DFT results

At the DFT-PBE level, Hf4ZrW3C8 (Cm) (-2.4% biaxial strain parallel to (001)) shows an electronic DOS in a window of about ±0.4 eV centered on the Fermi energy of 0.260 states/eV per atom.
At the DFT (LDA) level, Cu6FeGeS8 (F-43m) (under an applied pressure of 5 GPa) shows an electronic DOS in a window of about ±0.4 eV centered on the Fermi energy of 0.532 states/eV per atom and a spin polarization near EF of 2.21 %.
At the AM05 level, orthorhombic TiNiSi (Pnma) (+3% biaxial strain in the (001) plane, other dimensions held) shows an electronic DOS in a window of about ±0.4 eV centered on the Fermi energy of 0.596 states/eV per atom, an energy relative to the unstrained structure of 29.07 meV per atom and an average in-plane normal stress (+ tensile, − compressive) of 11.04 GPa.
At the PBE+D3(BJ) level, BaPb3 (R-3m) shows an electronic DOS in a window of about ±0.4 eV centered on the Fermi energy of 0.480 states/eV per atom.
At the r2SCAN+rVV10 level, W2Ni3Si (P63/mmc) (-0.5% uniaxial strain along [0001]) shows an electronic DOS in a window of about ±0.4 eV centered on the Fermi energy of 0.849 states/eV per atom, an energy relative to the unstrained structure of 0.427 meV per atom and a uniaxial stress (+ tensile, − compressive) of -2.386 GPa.
At the AM05 level, W2Mn3Si (P6_3/mmc) (spin polarisation off) shows an electronic DOS in a window of about ±0.4 eV centered on the Fermi energy of 1.542 states/eV per atom and an energy referenced to the solution from a ferromagnetic initial guess of 61.17 meV per Mn atom.
According to DFT-PBEsol, InCuO (C2/c) (under an applied pressure of 4 GPa) has an electronic DOS in a window of about ±0.4 eV centered on the Fermi energy of 0.203 states/eV per atom.
At the DFT (LDA) level, monoclinic cobalt diantimonide (P2_1/c) shows an electronic DOS in a window of about ±0.4 eV centered on the Fermi energy of 0.272 states/eV per atom.